Calculated properties

Within DFT (LDA), a (100)-oriented tetragonal BaCdAsF surface (P4/nmm) (8.8 Å thin film) is found to have an electron affinity of 2.9 eV.
The (100) surface of ZrO2 (P42/nmc) (7.2 Å film) was studied in DFT-HSE06, where its electron affinity equals 2.0 eV. When ZrO2 (phase not stated) is measured, the electron affinity is 2.07 eV.
Within DFT-PBEsol, a (100)-oriented tetragonal Cd5S2Se2Te surface (I-4m2) (8.6 Å thin film) is found to have an electron affinity of 4.3 eV.
Within r2SCAN+rVV10, a (11-20)-oriented rhombohedral Ga2Al3P4As surface (R3m) (5.8 Å thin film) is found to have an electron affinity of 5.1 eV.